Formula & Symmetry & Case & Functional & Remark & Result \\
\hline
monoclinic ZrO2 & P21/c & F on O's site next to interstitial F, charge -1, spin 1/2, on the O site with 3 Zr at a mean 2.09 Å, about C1 symmetry, nucleus: Zr with 7 O at 2.07 to 2.32 Å, 3.37 Å from the atom with the most spin & HSE06 hybrid DFT & not checked against measurements & ⁹¹Zr nuclear quadrupole coupling constant (NQCC) -17.2 MHz; η_EFG 0.63 \\
HZO & Pc & La-vacancy pair (La_{Hf}–V_{O}), polar orthorhombic phase, Hf and Zr in alternate (001) planes, charge 0, spin 1/2, on the O site with 2 Hf and 1 Zr at a mean 2.11 Å, about C1 symmetry, nucleus: Zr with 6 O at 2.04 to 2.23 Å, with the most spin & r2SCAN on HSE06 geometries & - & ⁹¹Zr nuclear quadrupole coupling constant (NQCC) -51.2 MHz; spin-up minus spin-down electron count in the atom's Voronoi cell 0.305 electrons \\